Computed values

r2SCAN shifted to the HSE06 gap predicts that CaEu4F10 in Immm has a RI (long-wavelength limit) of 1.61, a clamped-ion dielectric permittivity ε(∞) of 2.61, a refractive index n (λ = 589 nm) of 1.66, a long-wavelength Δn of 0.007, a Δn(589 nm) of 0.010 and an E$_{onset}$ (direct absorption, α = 1/μm) of 3.44 eV.
r2SCAN shifted to the HSE06 gap gives K3CaHg2F9 in P-3m1 a RI (long-wavelength limit) of 1.51, a clamped-ion dielectric permittivity ε(∞) of 2.27, a refractive index n (λ = 589 nm) of 1.52, a long-wavelength Δn of 0.005, a Δn(589 nm) of 0.006 and an Abbe value of 41.
r2SCAN shifted to the HSE06 gap+SOC predicts that Rb2PbI2F2 in I4/mmm has a RI (long-wavelength limit) of 1.94, a clamped-ion dielectric permittivity ε(∞) of 3.76, a refractive index n (λ = 589 nm) of 2.04, a long-wavelength Δn of 0.357, a Δn(589 nm) of 0.474 and an Abbe value of 11.
r2SCAN shifted to the HSE06 gap gives Zr$_{2}$MoO$_{4}$(PO$_{4}$)$_{2}$ in Pbcn, orthorhombic a RI (long-wavelength limit) of 1.77, a clamped-ion dielectric permittivity ε(∞) of 3.12, a refractive index n (λ = 589 nm) of 1.80, a long-wavelength Δn of 0.013, a Δn(589 nm) of 0.016 and an Abbe value of 32.
r2SCAN shifted to the HSE06 gap gives BaTm2ZnO5 in Pnma a RI (long-wavelength limit) of 1.98, a clamped-ion dielectric permittivity ε(∞) of 3.90, a refractive index n (λ = 589 nm) of 2.01, a long-wavelength Δn of 0.014, a Δn(589 nm) of 0.015 and an Abbe value of 45.
r2SCAN+rVV10 shifted to the HSE06 gap predicts that C$_{24}$H$_{30}$Fe$_{4}$O$_{14}$ in P$\bar{1}$, triclinic has a RI (long-wavelength limit) of 1.84, a clamped-ion dielectric permittivity ε(∞) of 3.38, a refractive index n (λ = 589 nm) of 1.55, a long-wavelength Δn of 0.359, a Δn(589 nm) of 0.596 and an E$_{onset}$ (direct absorption, α = 1/μm) of 1.62 eV.
r2SCAN+rVV10 shifted to the HSE06 gap predicts that Rb2Nd2PaSe6 in C2/m has a RI (long-wavelength limit) of 2.18, a clamped-ion dielectric permittivity ε(∞) of 4.74, a refractive index n (λ = 589 nm) of 2.42, a long-wavelength Δn of 0.181, a Δn(589 nm) of 0.407 and an E$_{onset}$ (direct absorption, α = 1/μm) of 2.09 eV.
r2SCAN+U+rVV10 shifted to the HSE06 gap gives K$_{2}$CuVCl$_{6}$ in C2, monoclinic a RI (long-wavelength limit) of 2.00, a clamped-ion dielectric permittivity ε(∞) of 3.98, a refractive index n (λ = 589 nm) of 2.57, a long-wavelength Δn of 0.348, a Δn(589 nm) of 1.446 and an E$_{onset}$ (direct absorption, α = 1/μm) of 2.01 eV.
r2SCAN+rVV10 shifted to the HSE06 gap predicts that C$_{6}$H$_{20}$Cl$_{2}$N$_{4}$O$_{4}$S in C2/c, monoclinic has a RI (long-wavelength limit) of 1.59, a clamped-ion dielectric permittivity ε(∞) of 2.52, a refractive index n (λ = 589 nm) of 1.60, a long-wavelength Δn of 0.040, a Δn(589 nm) of 0.043 and an Abbe value of 72.
r2SCAN+U+rVV10 shifted to the HSE06 gap predicts that Fr$_{2}$AgMoCl$_{6}$ in Fm$\bar{3}$m, cubic has a RI (long-wavelength limit) of 1.96, a clamped-ion dielectric permittivity ε(∞) of 3.86, a refractive index n (λ = 589 nm) of 2.04, an Abbe value of 16, an E$_{onset}$ (direct absorption, α = 1/μm) of 3.52 eV and a calculated energy difference ΔE (absorption onset minus band gap) of 0.71 eV.
r2SCAN+U shifted to the HSE06 gap gives CaV(BO$_{3}$)$_{2}$ in P$\bar{1}$, triclinic a RI (long-wavelength limit) of 1.93, a clamped-ion dielectric permittivity ε(∞) of 3.72, a refractive index n (λ = 589 nm) of 1.99, a long-wavelength Δn of 0.204, a Δn(589 nm) of 0.235 and an E$_{onset}$ (direct absorption, α = 1/μm) of 2.93 eV.
r2SCAN+rVV10 shifted to the HSE06 gap predicts that AgC$_{2}$N$_{2}$H$_{4}$S in P$\bar{1}$, triclinic has a RI (long-wavelength limit) of 1.91, a clamped-ion dielectric permittivity ε(∞) of 3.65, a refractive index n (λ = 589 nm) of 1.96, a long-wavelength Δn of 0.368, a Δn(589 nm) of 0.412 and an Abbe value of 25.